Simulation summary

Task: estimate the perturbation theory (r²SCAN) result for pyrite-type CdSe2 (#205) (temperature: 600, bands: hse06, carriers: electrons, doping: 19).
Answer: high-frequency dielectric constant used as input to AMSET 8.9

Q: What does r2SCAN give for Fe3Rh2Ir3 (P4/mmm)?
A: The bulk modulus B0 is 256 GPa.

Task: estimate the r²SCAN0 result for Sr3Lu4O9 (P2/m).
Answer: high-frequency relative permittivity 2.94, minimum optical phonon frequency at q = 0 30 1/cm and max. Gamma-point phonon frequency (incl. LO/TO splitting) 562 1/cm

Task: estimate the Boltzmann equation in r²SCAN+rVV10 result for Bi2GaAsTe6 (#148).
Answer: off-diagonal fraction κOD/κL at 300 K (BTE, r2SCAN) 6.79 %, r2SCAN Boltzmann-transport lattice thermal conductivity anisotropy (highest/lowest direction) at 300 K 3.71, lowest principal lattice thermal conductivity at 300 K from the phonon Boltzmann equation with r2SCAN force constants 0.48 W/m·K, average phonon broadening relative to mode frequency at 300 K from the BTE with the r2SCAN functional 1.57 % and κl,avg (300 K, phonon BTE, r2SCAN) 1.36 W/m·K

Task: estimate the r²SCAN, for the best-conducting or the mean polarisation result for ScCd2 (#180) (remark: above a zero of ε1 at 2.46 eV that is too damped to count).
Answer: energy of the lowest-lying plasmon mode for the most conducting or the mean polarization 9.02 eV

Task: estimate the r2SCAN result for Ca2YCu2Si2S (#166) (spin-orbit: if heavy).
Answer: minimum eigenvalue of the electron-phonon resistivity tensor ρe-ph at 300 K 13.47 micro-ohm cm, electrical resistivity anisotropy ratio (max/min) 1045.36, phonon contribution to the resistivity at 77 K from Ziman's formula with the r2SCAN functional and any spin-orbit coupling (SOC) correction 2.51 micro-ohm cm, (1/ρ)(dρ/dT) of the phonon-limited resistivity at 300 K in r2SCAN with any SOC correction 0.388 % per K, electron transport relaxation time τtr at 300 K (Drude model, r2SCAN, incl. any SOC correction) 22.2 fs and plasma frequency ωp (r²SCAN, with any spin-orbit correction) 3.31 eV

Task: estimate the r2SCAN result for AlAsO4 (#65) (temperature: 300).
Answer: c-axis κ_lat at 300 K from first-principles Boltzmann transport (r²SCAN) 69.16 W/m·K

Q: What does r2SCAN give for MgTc2B2 (P4/mbm)?
A: The rigidity modulus is 182 GPa and the elastic modulus is 441 GPa.

Task: estimate the r²SCAN with independent particles and HSE06's gap, where absorption reaches 1 per μm result for Ga5As5H5I2BrCl2 (#31).
Answer: E(α = 1 μm⁻¹) 2.49 eV

Task: estimate the G0W0 with spin-orbit coupling result for Zn2SiSe4 (#121).
Answer: theoretical energy gap 3.6 eV

Task: estimate the r2SCAN result for TiSiC2 (#156).
Answer: average volume per atom 10 Å³ per atom

Q: What does r2SCAN give for MgSiAs2 (#33)?
A: The optical dielectric constant calculated with r2SCAN is 8.60.

Q: What does r2SCAN give for ZrSiSe (#129) (spin-orbit: if heavy)?
A: The r2SCAN electron-phonon resistivity at 300 K in the lowest-resistivity direction, including any SOC correction is 15.27 micro-ohm cm, the resistivity anisotropy ρ_max/ρ_min (r2SCAN, with any spin-orbit correction) is 3.84, the ρph(77 K) from Ziman's resistivity formula is 2.00 micro-ohm cm, the (1/ρ)(dρ/dT) of the phonon-limited resistivity at 300 K in r2SCAN with any SOC correction is 0.401 % per K, the electron transport relaxation time τtr at 300 K (Drude model, r2SCAN, incl. any SOC correction) is 58.0 fs and the plasma frequency ωp (r²SCAN, with any spin-orbit correction) is 2.04 eV.

Q: What does PBEsol give for the (114) facet of HfZrAl6 (#107)?
A: The surface energy σ is 1.6 J/m2.

Q: What does r2SCAN give for AgCuB2Se4 (I-4)?
A: The bulk modulus B0 is 88 GPa.

Q: What does PBEsol give for the (111) facet of ZnIn22SnO32 (#111)?
A: The surface energy σ is 0.6 J/m2.

Q: What does r2SCAN give for Ca2PtO4 (Pbam)?
A: The average volume per atom is 13 Å³ per atom.

Task: estimate the r²SCAN+U result for CuBe4O5 (P-4m2).
Answer: average volume per atom 8 Å³ per atom

Q: What does HSE06+D3 give for Mg3SnGe2S6 (#164)?
A: The theoretical energy gap is 0.2 eV.

Q: What does HSE06 with spin-orbit coupling give for AgBiTi2O6 (R3)?
A: The single-axis share of the spin texture at the conduction band minimum in HSE06 is 50 %, the spin splitting at the bottom of the conduction band with the HSE06 hybrid functional is 60 meV, the Eg (HSE06+SOC) is 3.17 eV, the single-axis spin fraction at the valence band edge in HSE06 is 83 %, the VBM spin splitting (HSE06) is 43 meV and the HSE06 k-linear spin-splitting coefficient at the VBM is 0.17 eV Å.

Q: What does r2SCAN give for Zr2BSe (#166)?
A: The mass density is 6.41 g/cm3, the formation energy with respect to competing phases is 44 meV/atom, the cohesive energy per atom is 6.23 eV per atom and the DOS at the Fermi level is 0.32 per eV per atom.

Q: What does r²SCAN+rVV10, harmonic give for Hf2BeGeTe (#187) (element: Ge)?
A: The lowest Γ-point optical phonon frequency (r2SCAN, negative if imaginary) is 126 1/cm, the max. phonon frequency at q = 0 (r2SCAN, without NAC) is 636 1/cm, the DFT (r2SCAN) frequency of the lowest-lying period-doubling lattice mode (imaginary taken as negative) is 54 1/cm, the frequency of the most unstable phonon mode from r2SCAN (negative, or 0 if all modes are stable) is 0 1/cm, the r²SCAN maximum phonon frequency ω_max is 673 1/cm and the r2SCAN phonon frequency averaged over all modes is 228 1/cm.

Task: estimate the HSE06 result for ErNbRu2 (#225) (remark: 4f levels left out).
Answer: theoretical energy gap 0.0 eV

Q: What does r2SCAN give for the (010) facet of TlPb2InSe4 (#65)?
A: The surface energy σ is 0.2 J/m2.

Q: What does r²SCAN+rVV10 give for Au2SiTe3 (#9)?
A: The E_f is 0.0 eV per atom.

Q: What does anisotropic Eliashberg theory in PBEsol give for Y2PaRu2 (#15)?
A: The critical temperature within the anisotropic Migdal–Eliashberg formalism is 12.5 K.

Q: What does r2SCAN give for TiMn (Pm-3m) (remark: the magnetic order is undecided)?
A: The maximum magnetic moment on an individual atom is 2.53 μB, the magnetisation μ0M is 0.40 T, the abs(P(EF)) is 76 % and the energy change from FM to the most stable non-FM ordering is 1 meV per magnetic atom.

Task: estimate the r2SCAN result for La3AlTe6 (#36) (temperature: 900, carriers: holes, doping: 19).
Answer: μh (AMSET, 900 K, second-best axis) 1 cm²/(V s), relative contribution of polar optical phonons to hole scattering in the pure crystal at 900 K 95 %, Fröhlich scattering rate for holes in the pristine material at 900 K 453.4 per ps, μp from AMSET at 900 K and 10¹⁹ holes/cm³ 1 cm²/(V s), p-type conductivity at p = 10¹⁹ cm⁻³ and 900 K (AMSET) 2 S/cm and peak thermoelectric power factor (PF) for holes along the most favorable axis calculated with AMSET at 900 K 3.0 μW/(cm K²)

Q: What does r²SCAN+rVV10 give for BaKrF8 (#89)?
A: The net magnetization is 0.0 Bohr magnetons per atom.

Task: estimate the r²SCAN, harmonic result for marcasite LiO2.
Answer: lowest Γ-point optical phonon frequency (r2SCAN, negative if imaginary) 158 1/cm, max. phonon frequency at q = 0 (r2SCAN, without NAC) 1247 1/cm, DFT (r2SCAN) frequency of the lowest-lying period-doubling lattice mode (imaginary taken as negative) 103 1/cm, frequency of the most unstable phonon mode from r2SCAN (negative, or 0 if all modes are stable) 0 1/cm, r²SCAN maximum phonon frequency ω_max 1247 1/cm and r2SCAN phonon frequency averaged over all modes 391 1/cm

Task: estimate the HSE06 result for Zr2Ru4SnGe (R-3m).
Answer: theoretical energy gap 0.5 eV

Task: estimate the r2SCAN result for KZr2SbSe6 (#162).
Answer: theoretical energy gap 1.6 eV